Simulation summary

At the PBEsol level, the band of the bend of OH bonded to two Al (the 4th highest in wavenumber of 4 such; 3 modes per cell) at the reacting site after the step O-H* + Hf(MeCp)2Me(OMe) → O-Hf(MeCp)2(OMe)* + CH4 on surface-hydroxylated α-Al<sub>2</sub>O<sub>3</sub>(0001) with bridge-bonded OH at an areal density of 15.3 nm⁻² (cell area 1.4 nm²) (remark: not checked against measurements; the product may have lower forms; less sure, as it couples to atoms that were held) shows an infrared intensity I<sub>⊥</sub> (per cell, field perpendicular to the surface plane) of 18 km/mol.
According to B2GP-PLYP-D3(BJ)//ωB97X-D3(BJ), gaseous SnCl⁻ (triplet, anion of: tin monochloride) (remark: the singlet is spin-contaminated, so the true gap is probably about twice this) has an electronic energy of the singlet state with respect to the triplet state of 0.23 eV.
According to r2SCAN, an O atom (bonded to 1 In and 3 Zn; 3.09 Å from the defect) at an O vacancy holding one H (charge +1; as H on metal; the missing O was bonded to 4 In; nearest metals In at 2.1 Å, In at 2.2 Å, In at 2.8 Å, Zn at 3.2 Å and In at 3.2 Å) in amorphous indium zinc oxide with an atomic In:Zn ratio of 1:1 (remark: such values missed their lab check; a learned potential made the glass; includes a lasting rearrangement of the glass) has an electric quadrupole coupling constant C_Q of the O-17 nucleus of 3.84 MHz and an asymmetry parameter of the nuclear quadrupole interaction of 0.80.
At the LAK on r²SCAN geometries level, an O atom (bonded to 1 In and 2 Ga; 3.90 Å from the defect) at interstitial H (charge +1; as a hydroxyl; nearest metals Zn at 2.4 Å, In at 2.7 Å, Ga at 2.8 Å, In at 2.8 Å and Zn at 3.0 Å) in amorphous In-Ga-Zn oxide (In:Ga:Zn = 5:1:3) (remark: such values missed their lab check; a learned potential made the glass) shows an electric quadrupole coupling constant C_Q of the O-17 nucleus of 5.20 MHz.
According to r²SCAN+rVV10, a C atom (bonded to 2 H and 2 C; C-C 1.51 to 1.52 Å) of intact adsorbed BuSH on bare Rh(111) (coverage 1.01 per nm²) (remark: at best metastable, as a reacted form is lower) has a shortest C-H bond distance of 1.10 angstrom, a max. C-H bond distance of 1.11 angstrom and a vertical distance above the highest heavy atom of the adsorbate-free surface of 3.3 angstrom.
According to r²SCAN+rVV10, antipolar orthorhombic (Pbca) HfO2 with La on 6.25% of the cation sites and W on 3.12% of the cation sites (stress-free, one quasi-random Hf29La2WO64 cell) has an average QTAIM atomic charge of La of 2.15 e, an average QTAIM atomic charge of Hf of 2.73 e, an average QTAIM atomic charge of W of 3.14 e and an average QTAIM atomic charge of O of -1.35 e.
At the rev-vdW-DF2 level, the Mo(CH<sub>3</sub>)Cl<sub>3</sub> adsorbate on Mo(110) (remark: a bond is so stretched that an adsorbate may be little more than its pieces) shows a minimum Mo-Mo bond length between adsorbate and surface of 2.50 angstrom, a nearest-neighbour C_ads–Mo_surf distance of 2.38 angstrom, a nearest-neighbour H_ads–Mo_surf distance of 2.06 angstrom, a nearest-neighbour Cl_ads–Mo_surf distance of 2.52 angstrom, a molybdenum–carbon bond length in the adsorbate of 2.17 angstrom and a maximum C–H bond distance in the adsorbate of 1.15 angstrom.
According to r²SCAN on r²SCAN+rVV10 geometries, a free-standing (112) slab of tetragonal (P42/nmc) Hf<sub>0.5</sub>Zr<sub>0.5</sub>O<sub>2</sub> with 8 cation layers (indexed with a = 3.6 Å, b = 3.6 Å, c = 5.2 Å, alternating Hf/Zr layers, coverage of 1 H<sub>2</sub>O per 37 Å² surface cell on each side) (remark: the same calculation in r2SCAN+rVV10 missed its lab check; it may have no barrier to the lower form; only metastable) has a surface formation energy (mean of both faces, relative to the crystal and free H2O at 0 K) of 0.68 J/m^2.
According to LDA, Si-doped polar orthorhombic ZrO<sub>2</sub> (Pca2₁) with Si on 3.12% of cation sites (fully relaxed, one Zr<sub>31</sub>SiO<sub>64</sub> SQS, uniform switching through the tetragonal P4_2/nmc structure) (remark: the same calculation in r2SCAN+rVV10 missed its lab check; real films switch at far lower fields) has an ideal coercive field from the steepest point of the switching energy profile, forward of 11.2 MV/cm and an intrinsic coercive field from the maximum slope of the switching path, backward of 11.1 MV/cm.
At the PBEsol level, Ni3Ti-type ZrPd<sub>3</sub> (r2SCAN-relaxed structure) shows a resistivity–mean free path product for transport along a, constant-λ approximation of 44.4 ×10⁻¹⁶ Ω m², a product of bulk resistivity and electron mean free path for current along c, with constant mean free path of 25.5 ×10⁻¹⁶ Ω m² and a ρλ product (constant mean free path, from the direction-averaged conductivity) of 35.6 ×10⁻¹⁶ Ω m².
At the r²SCAN+rVV10 level, 1L-SnTe in the SnS-type phase (uniaxial strain ε = -2% (zigzag), other in-plane axis fixed, optimized from a polar initial guess) (remark: not checked against measurements) shows a σ_2D along the armchair direction (tensile > 0) of -0.39 N/m and a zigzag 2D stress σ<sub>zig</sub> (positive = tensile) of -0.92 N/m.
At the optB88-vdW//rev-vdW-DF2 level, iPr-dad adsorbed on Ni/Si-terminated NiSi(111) (iPr-dad: 1,4-diisopropyl-1,4-diazabutadiene) (remark: the same calculation in rev-vdW-DF2 missed its lab check on binding energies; the surface itself rearranges) shows an adsorption Gibbs free energy ΔG<sub>ads</sub>(T, p) at T = 200 °C and p = 10 Pa, harmonic approximation of -1.85 eV, an adsorption Gibbs free energy ΔG<sub>ads</sub>(T, p) at T = 300 °C and p = 10 Pa, harmonic approximation of -1.51 eV and an adsorption Gibbs free energy ΔG<sub>ads</sub>(T, p) at T = 400 °C and p = 10 Pa, harmonic approximation of -1.18 eV.
According to r²SCAN+rVV10, AlN, layered hexagonal, buckling suppressed by constraint, Lu dopant on 33.3% of cation sites (in-plane lattice fixed to that of wurtzite (0001) at 0% biaxial strain, one Al<sub>32</sub>Lu<sub>16</sub>N<sub>48</sub> special quasirandom structure) (remark: not checked against measurements) has an a lattice parameter of 3.311 angstrom and a c lattice parameter of 4.695 angstrom.
According to HSE06 on r²SCAN geometries, an O atom (of a hydroxyl; neighbours Zn at 2.03 Å (which has 4 O), Zn at 2.05 Å (4 O), Zn at 2.10 Å (4 O); H at 1.003 Å; 1.0 Å from the defect) at interstitial H (charge -1; as a hydroxyl; nearest metals Zn at 2.5 Å, Zn at 2.5 Å, Zn at 2.5 Å, Zn at 2.6 Å and Zn at 3.1 Å) in a-In–Ga–Zn–O with cation ratio In:Ga:Zn = 1:1:4 (remark: such values missed their lab check; a learned potential made the glass; metals trap two of the electrons, and in HSE06 such forms are almost never as stable as charge +1) has an electric quadrupole coupling constant C_Q of the O-17 nucleus of -4.02 MHz and an asymmetry parameter of the nuclear quadrupole interaction of 0.47.
At the rev-vdW-DF2 level, an adlayer of atomic Si on Si-terminated hexagonal MoSi2(10-11) (surface cell area 1.07 nm²) shows a WF at 15.0 per nm² of 4.59 eV and an average QTAIM (Bader) charge per adsorbate at 15.0 nm⁻² of 0.03 e.
At the PBEsol on r²SCAN geometries level, Co interstitial in carbon-doped oxide (SiCOH) with CH3:Si = 2:3 (charge state 0, averaged over cells) (remark: not checked against measurements; the glass is a bond-switching model; charge or spin leaves the guest in some cells; an electronic state is unsure; a lower path may be missing; a saddle is unconfirmed) shows an overall barrier to travel 10 Å from the most stable position of 1.77 eV.
At the PBEsol on rescaled r²SCAN geometries level, a free-standing [110] NW (diameter 0.83 nm) of Ta (No. 229) (periodic cell containing 14 atoms) (remark: functionals differ widely on its moments) shows a max. site magnetic moment of 0.00 μB.
At the B2GP-PLYP-D3(BJ)//ωB97X-D3(BJ) level, gaseous MoF(OH)⁺ (quartet, cation of: fluoro(hydroxo)molybdenum) (remark: the doublet is spin-contaminated, so the true gap may differ much) shows a ΔE<sub>elec</sub> (doublet − quartet) of 0.43 eV.
According to harmonic transition-state theory on RPBE//rev-vdW-DF2, the reaction Ru(chd)(CO)3* → Ru(cyclo[CH2CHCHCHCHCH])(CO)3* + H* on Ru(0001) precovered with 7.5 NH per nm² (1.59 nm² cell, chd: 1,3-cyclohexadiene) (remark: a lower path, on which other bonds change too, may exist; may be too fast, as any rise to the separated fragments isn't counted; the reactant is unbound in this method, so this means little) has a log10 of the rate constant of the forward reaction in s⁻¹ at 200 °C of -8.7, a log10 of the rate constant of the forward reaction in s⁻¹ at 300 °C of -4.7 and a log10 of the rate constant of the forward reaction in s⁻¹ at 400 °C of -1.9.
At the HSE06 level, Ta replacing Zr in ZrO<sub>2</sub> (No. 29) shows a nearest-neighbor Ta-O distance (charge state +1) of 1.91 angstrom, a displacement of Ta from the lattice site in charge state +1 of 0.02 angstrom, a nearest-neighbor Ta-O distance (charge state 0) of 2.01 angstrom, a displacement of Ta from the lattice site in charge state 0 of 0.04 angstrom, a nearest-neighbor Ta-O distance (charge state -1) of 2.11 angstrom and a displacement of Ta from the lattice site in charge state -1 of 0.07 angstrom.
At the r²SCAN-D4//ωB97X-D3(BJ) level, the product complex for the gas-phase protonolysis reaction MoF<sub>5</sub> + HCl → MoClF<sub>4</sub> + HF (doublet state) (remark: not checked against measurements) shows a 298 K enthalpy referenced to the isolated reactants of -31.2 kJ mol⁻¹.
At the LAK on r²SCAN geometries level, a Ga atom (bonded to 5 O; 2.63 Å from the defect) at interstitial H (charge +1; as a hydroxyl; nearest metals Zn at 2.4 Å, Zn at 2.5 Å, In at 2.6 Å, Ga at 2.6 Å and In at 2.7 Å) in a-In–Ga–Zn–O with cation ratio In:Ga:Zn = 1:3:2 (remark: such values missed their lab check; a learned potential made the glass) shows a C_Q(⁷¹Ga) of -8.6 MHz.
According to CCSD(T)//ωB97X-D3(BJ), the gas-phase dissociative electron attachment e⁻ + GeMeCl3 → GeMeCl2⁻ + Cl (remark: not checked against measurements) has a reaction threshold energy from thermochemistry at 0 K of 1.16 eV.
At the HSE06 level, a complex of O in an interstitial position and C in an interstitial position in diamond cubic Si (No. 227) (charge +1, spin 1/2, about Cs symmetry, nucleus: Si with 1 O at 1.77 Å, 1 C at 1.82 Å and 3 Si at 2.32 to 2.59 Å, 1.82 Å from the atom with the most spin, mean of 2 alike) (remark: sensitive to the k-mesh) shows a spin density integrated over the atom's Voronoi cell of 0.013 electrons, a spin-up minus spin-down s occupation in the atom's PAW sphere of -0.004 electrons, a p-orbital spin population in the atom's PAW sphere of -0.011 electrons and a d-orbital spin population in the atom's PAW sphere of 0.015 electrons.
At the CCSD(T)//ωB97X-D3(BJ) level, the gas-phase DI channel e⁻ + SiFClBrI → 2e⁻ + SiFBrI⁺ + Cl (remark: not checked against measurements) shows a reaction threshold energy from thermochemistry at 0 K of 12.29 eV.
At the r²SCAN+rVV10 level, Al(NMe2)3 adsorbed on β-Si3N4(0001) with 6.0 NH2 and 6.0 NH per nm² (undissociated, 0.67 molecules/nm²) (remark: not checked against measurements; counts from the monomer, though the vapour can be largely dimers) shows an adsorption energy (negative if bound) of -1.39 eV.
At the DD-PBE0 on HSE06 geometries level, a complex of O in an interstitial position and F replacing C in 4H-SiC (4H, k site of the C sublattice, charge state 0 with S = 1/2, near-Cs symmetry) (remark: probably depends on the cell's size) shows a total carbon spin population of 0.20 electrons, a total fluorine spin population of 0.02 electrons, a total oxygen spin population of 0.02 electrons and a total silicon spin population of 0.76 electrons.
At the PBEsol level, zb-AlN:Mg,Zr with Mg on 12.5% and Zr on 12.5% of cation sites (zero external stress, random alloy modelled by one Al<sub>36</sub>Mg<sub>6</sub>Zr<sub>6</sub>N<sub>48</sub> SQS) (remark: not checked against measurements) shows a total energy relative to the wurtzite structure of 52.0 meV per formula unit.
According to r2SCAN, an In atom (neighbours O at 2.13, 2.14, 2.15, 2.17, 2.23 and 2.51 Å; nearest metal Zn at 2.99 Å; 3.74 Å from the defect) at an O vacancy (charge +1; the missing O was bonded to 2 In, 1 Ga and 1 Zn; nearest metals Ga at 1.9 Å, Zn at 2.0 Å, In at 2.2 Å, In at 2.3 Å and Ga at 3.7 Å) in amorphous phase of InGaZnO<sub>4</sub> (270 K/ps quench) (remark: not checked against measurements; a learned potential made the glass; it may ionize in a larger cell; this method's Ga and In couplings were 30 to 70% too small in two measured radicals; the isotropic part lacks core polarization; this form is never the stable one in HSE06) has an isotropic hyperfine constant A<sub>iso</sub> of ¹¹⁵In of 206 MHz, a smallest-magnitude principal value of the ¹¹⁵In hyperfine tensor of 204 MHz, a middle eigenvalue of the In-115 hyperfine matrix (ordered by magnitude) of 204 MHz and a ¹¹⁵In hyperfine coupling tensor principal component (largest in magnitude) of 209 MHz.
According to r2SCAN, migration of the Mo interstitial in ZrB<sub>2</sub> (No. 191) has a μ(Mo) in the lowest-energy state of 0.0 μB, a defect relaxation volume in the ground state of 30.1 Å^3, a d<sub>min</sub>(Mo-B) in the lowest-energy configuration of 1.98 angstrom and a d<sub>min</sub>(Mo-Zr) in the lowest-energy configuration of 2.51 angstrom.
At the r²SCAN+SOC level, CsCl-type LiHg (r2SCAN-relaxed structure) shows a resistivity–mean free path product, constant-λ approximation of 9.46 ×10⁻¹⁶ Ω m².
According to HSE06 on r²SCAN geometries, a Zn atom (bonded to 6 O; to 4 O without the defect; 2.52 Å from the defect) at interstitial H (charge -1; as a hydroxyl; nearest metals Ga at 2.3 Å, Zn at 2.5 Å, Ga at 2.6 Å, In at 2.8 Å and In at 2.8 Å) in amorphous In-Ga-Zn oxide (In:Ga:Zn = 3:2:1) (remark: such values missed their lab check; a learned potential made the glass; metals trap two of the electrons, and in HSE06 such forms are almost never as stable as charge +1; includes a lasting rearrangement of the glass) has a nuclear quadrupole coupling constant C_Q of ⁶⁷Zn of -23.8 MHz.